First-principles data

Q: What does r²SCAN+rVV10 give for Ru_6/β-Si3N4(10-10), NH2 density 4.5 nm⁻², NH density 4.5 nm⁻² (unreacted with the surface) (remark: this method missed its lab check; the flat form isn't level)?
A: The E_upright/heaped − E_flat is -3.11 eV.

Q: What does r²SCAN+rVV10 give for W_3 on NH-terminated TiN(111), NH filling every site of the next N layer (unreacted with the surface) (remark: this method missed its lab check; rests on an intact structure that is metastable against reacting with the surface; an idealized termination)?
A: The E_upright/heaped − E_flat is -0.21 eV.

Q: What does RPBE give for a cluster of 4 Pd atoms on the bare RuAl(110) surface (unreacted with the surface) (remark: the same calculation in r2SCAN+rVV10 missed its lab check)?
A: The E_upright/heaped − E_flat is 1.39 eV.

Task: estimate the HSE06+D3(BJ)//r²SCAN+rVV10 result for a 4-atom Mn cluster on the bare, p(2×2)-reconstructed Si(100) surface with buckled dimers (unreacted with the surface) (remark: the same calculation in r2SCAN+rVV10 missed its lab check; an atom lies within the surface; the heaped form may be barely stable, or a saddle; its magnetic state differs between methods; the flat form isn't level).
Answer: E_upright/heaped − E_flat 0.93 eV

Q: What does rev-vdW-DF2 give for a 5-atom Sb cluster on bare wurtzite ZnO(10-10) (unreacted with the surface) (remark: the same calculation in r2SCAN+rVV10 missed its lab check; the flat form isn't level)?
A: The E_upright/heaped − E_flat is -0.05 eV.

Task: estimate the GGA-PBEsol result for a 5-atom Co cluster on hydroxylated monoclinic HfO2(-111), with 2.3 terminal OH and 2.3 bridging OH per nm² (unreacted with the surface) (remark: the same calculation in r2SCAN+rVV10 missed its lab check).
Answer: E_upright/heaped − E_flat -0.34 eV

Q: What does RPBE give for a cluster of 4 Mn atoms on the bare TaC(100) surface (unreacted with the surface) (remark: the same calculation in r2SCAN+rVV10 missed its lab check)?
A: The E_upright/heaped − E_flat is 1.16 eV.